Simulation summary

[HSE06] LaPtAl3 [I4mm]: calculated band-gap energy = 0.00 eV
[HISS+SOC] HgMg2S2Se [R3m, #160]: calculated band-gap energy = 1.87 eV
[HSE12] AgCu3O2 [P2]: calculated band-gap energy = 2.15 eV
[r²SCAN] magnesium aluminium oxide spinel, (110) in-plane biaxial strain of -1%: calculated band-gap energy = 6.29 eV